DFT results

r²SCAN predicts that Zn2InAlO5 (space group No. 194) (under biaxial strain of -1% in the (0001) plane) has a lattice parameter a of 3.217 Å, a unit-cell edge length c of 22.52 Å, a mass per unit volume of 5.801 g/cm3, a mean distance to the closest neighbouring atom of 1.944 Å, a shortest bond length from Al to its first coordination sphere of 1.857 Å and a distance from aluminum to the furthest atom in its first coordination sphere of 1.887 Å. Measurements on unstrained Zn2InAlO5 ((1,2)-type, P63/mmc) find a = 3.295, c = 22.56 Å.
PBE predicts that Cs2LiLaCl6 (space group No. 139) has a lattice parameter a of 7.667 Å, a unit-cell edge length c of 10.84 Å, a mass per unit volume of 3.255 g/cm3 and a mean distance to the closest neighbouring atom of 2.893 Å. As measured, Cs2LiLaCl6 (elpasolite, Fm-3m) has a density of 3.3 g/cm³ (single crystal, Ce-doped).